Simulation summary

Task: estimate the DFT (PBEsol) result for ZrO$_2$ in the polar orthorhombic Pca2₁ phase with Y on 6.25% of the cation sublattice, layered by filling adjacent cation planes ⊥ b in turn, and charge-compensating vacancies on 1.56% of O sites (stress-free, Zr30Y2O63 cell, single domain, axis 1 the long one and 3 along the polarization as counted from fluorite) (remark: not checked against measurements).
Answer: piezoelectric constant e33 -1.59 C/m², piezoelectric constant e31 -1.32 C/m², piezoelectric constant e32 -1.80 C/m², piezoelectric constant e15 -0.21 C/m² and piezoelectric constant e24 0.75 C/m²

Task: estimate the r2SCAN+rVV10 result for cation–anion codoped Pca2₁ HfO$_2$ (Y on 12.5% of cation sites, F on 6.25% of anion sites) (stress-free, one quasi-random Hf28Y4O60F4 cell, single domain, axis 1 the long one and 3 along the polarization as counted from fluorite) (remark: not checked against measurements).
Answer: piezoelectric constant e33 -1.16 C/m², piezoelectric constant e31 -1.10 C/m², piezoelectric constant e32 -1.18 C/m², piezoelectric constant e15 -0.14 C/m² and piezoelectric constant e24 0.61 C/m²

Q: What does DFT (PBEsol) give for indium-doped wurtzite AlN (8.33% of cation sites) with dopants filling consecutive basal planes in turn (stress-free, Al44In4N48 cell, single domain) (remark: not checked against measurements)?
A: The piezoelectric constant e33 is 1.48 C/m², the piezoelectric constant e31 is -0.62 C/m², the piezoelectric constant e15 is -0.37 C/m² and the piezoelectric constant e31,f of a clamped film is -1.07 C/m².

Q: What does HSE06 hybrid DFT give for wurtzite AlN co-doped with Zn (4.17% of cation sites) and Si (4.17% of cation sites) (stress-free, one quasi-random Al44Zn2Si2N48 cell, single domain) (remark: not checked against measurements)?
A: The piezoelectric constant e33 is 1.47 C/m², the piezoelectric constant e31 is -0.59 C/m², the piezoelectric constant e15 is -0.32 C/m² and the piezoelectric constant e31,f of a clamped film is -1.01 C/m².

Q: What does DFT (PBEsol) give for polar orthorhombic (Pca21) ZrO2 with Gd on 6.25% of the cation sites and compensating vacancies on 1.56% of the O sites ((001) film at 0% biaxial strain, one quasi-random Zr30Gd2O63 cell, single domain, axis 1 the long one and 3 along the polarization as counted from fluorite) (remark: not checked against measurements)?
A: The piezoelectric constant e33 is -1.16 C/m², the piezoelectric constant e31 is -0.70 C/m², the piezoelectric constant e32 is -1.50 C/m², the piezoelectric constant e15 is -0.05 C/m² and the piezoelectric constant e24 is 0.88 C/m².

Q: What does r2SCAN+rVV10 give for wurtzite AlN co-doped with Be (25% of cation sites) and Ge (25% of cation sites) (stress-free, one quasi-random Al24Be12Ge12N48 cell, single domain) (remark: not checked against measurements)?
A: The piezoelectric constant e33 is 0.96 C/m², the piezoelectric constant e31 is -0.35 C/m², the piezoelectric constant e15 is -0.19 C/m² and the piezoelectric constant e31,f of a clamped film is -0.57 C/m².

Task: estimate the DFT-LDA result for wurtzite AlN with Gd on 33.3% of the cation sites ((0001) film at +3% biaxial strain, one quasi-random Al32Gd16N48 cell, single domain) (remark: not checked against measurements).
Answer: piezoelectric constant e33 2.53 C/m², piezoelectric constant e31 -0.66 C/m², piezoelectric constant e15 -0.26 C/m² and piezoelectric constant e31,f of a clamped film -2.06 C/m²

Task: estimate the DFT-LDA result for scandium-doped wurtzite AlN (16.7% of cation sites) ((0001) film at 0% biaxial strain, one quasi-random Al40Sc8N48 cell, single domain) (remark: not checked against measurements).
Answer: piezoelectric constant e33 2.18 C/m², piezoelectric constant e31 -0.75 C/m², piezoelectric constant e15 -0.32 C/m² and piezoelectric constant e31,f of a clamped film -1.82 C/m²